{"formula": "monoclinic AgCuNiSn (010) surface", "sg": "#11", "case": "6.5 Å film", "xc": "r²SCAN", "work function φ [eV]": 4.58}
{"formula": "tetragonal Ca5Ga (110) surface", "sg": "#123", "case": "10.6 Å film", "xc": "PBEsol", "work function φ [eV]": 2.89}
{"formula": "Hf2SnS3Se3", "sg": "P3m1", "xc": "r²SCAN+D3(BJ)", "calculated largest gap near E_F [eV]": 0.524, "calculated gap between the highest occupied and lowest unoccupied levels [eV]": 0.524}
{"formula": "trigonal MoN", "sg": "#156", "case": "Ir incorporated on the Mo sublattice, 1 in 18", "xc": "r²SCAN", "unit-cell parameter a [Å]": 2.863, "lattice parameter c [Å]": 2.864, "mean dopant-site bond length (CN = 6) [Å]": 2.345, "lattice volume change on a per-atom basis [%]": 0.920}
{"formula": "tetragonal SrNi4P2", "sg": "#136", "xc": "r²SCAN", "V/N [Å3/atom]": 13.5}
{"formula": "monoclinic V2MnBr6", "sg": "#12", "xc": "r²SCAN", "remark": "not the ground state; doubtful: it includes the strain energy of another functional's geometry", "heat of formation [eV/atom]": -1.39}
{"formula": "tetragonal Ta5W (110) surface", "sg": "#123", "case": "4.6 Å film", "xc": "HISS", "remark": "doubtful", "electronic DOS in a window of about ±0.2 eV centered on the Fermi energy [states/eV per atom]": 0.952}
{"formula": "W2V2S7Se", "sg": "P1", "case": "Sb substituting for V (site 1 of 2), 1 in 4", "xc": "rVV10", "unit-cell parameter a [Å]": 3.307, "unit cell dimension b [Å]": 5.723, "lattice parameter c [Å]": 12.75, "mean dopant-site bond length (CN = 6) [Å]": 2.580, "lattice volume change on a per-atom basis [%]": 4.418}
{"formula": "hexagonal Fe3As (0001) surface", "sg": "#194", "case": "4.2 Å film", "xc": "LDA", "remark": "doubtful: it includes the strain energy of another functional's geometry", "surface energy γ [J/m²]": 1.82}
{"formula": "Na3Sr3Sb2Bi", "case": "(10-10) film, about 14 Å thick (on the ordered crystal's own axes), with Eu for the outermost Sr", "xc": "r²SCAN", "largest atomic spin magnetic moment [μB]": 6.618}
{"formula": "wolframite NiWO4 (010) surface", "case": "5.6 Å film", "xc": "r²SCAN", "remark": "not the ground state", "VBM depth below vacuum [eV]": 7.95}
{"formula": "monoclinic LaAl3O6", "sg": "#15", "case": "Sr incorporated on the La sublattice, 1 in 4", "xc": "DD-RSH-CAM", "calculated largest gap near E_F [eV]": 3.306, "calculated gap between the highest occupied and lowest unoccupied levels [eV]": 3.272, "total spin moment per cell [μB]": 1, "largest atomic spin magnetic moment [μB]": 0.472}
{"formula": "hexagonal Rb2K4SbBi", "sg": "#187", "xc": "HSE06", "heat of formation [eV/atom]": -0.41}
{"formula": "In2Al2N3Sb", "sg": "Pm", "case": "Si substituting for N (site 3 of 6), 1 in 12", "xc": "r²SCAN", "electronic DOS in a window of about ±0.4 eV centered on the Fermi energy [states/eV per atom]": 0.117}
{"formula": "monoclinic GeSi5 (010) surface", "sg": "#11", "case": "7.7 Å film, hydrogen-capped", "xc": "HISS", "calculated band-gap energy [eV]": 2.13}
{"formula": "SnSiGe2", "sg": "P1", "case": "neutral Si-on-Ge antisite (site 6 of 8), 32-atom cell, from the pure elements", "xc": "SCAN", "remark": "doubtful: it includes the strain energy of another functional's geometry", "formation energy [eV]": 0.12}
{"formula": "monoclinic ScIn2Al2N5", "sg": "#8", "xc": "HSE06", "electron effective mass m* [mₑ]": 0.28}
{"formula": "NaCl-type RuH", "case": "Mn incorporated on the Ru sublattice, 1 in 16", "xc": "HSE06", "substitutional energy [eV]": -0.71}
{"formula": "tetragonal CrAl8 (001) surface", "sg": "#139", "case": "7.8 Å film", "xc": "PBEsol", "surface energy γ [J/m²]": 1.32}
{"formula": "monoclinic Ag3Al (001) surface", "sg": "#15", "case": "9.4 Å film", "xc": "HSE06", "remark": "doubtful: it includes the strain energy of another functional's geometry", "surface energy γ [J/m²]": 0.81}
{"formula": "monoclinic Ba2Mg2ScBi4", "sg": "#12", "xc": "PBEsol", "min. optical phonon freq. at Γ (imag. as negative) [1/cm]": 47.79}
{"formula": "tetragonal YHfZn2", "sg": "#123", "case": "Cd incorporated on the Zn sublattice, 1 in 16", "xc": "PBEsol", "substitutional energy [eV]": 0.35}
{"formula": "Ir2CoZn", "case": "(100) film, about 9 Å thick, with Mn for the outermost Co", "xc": "PBEsol", "remark": "doubtful", "work function φ [eV]": 4.98}
{"formula": "tetragonal Ba2AuSb", "sg": "#123", "case": "La incorporated on the Ba sublattice, 1 in 16", "xc": "vdW-DF3-opt1", "electronic DOS in a window of about ±0.4 eV centered on the Fermi energy [states/eV per atom]": 0.394}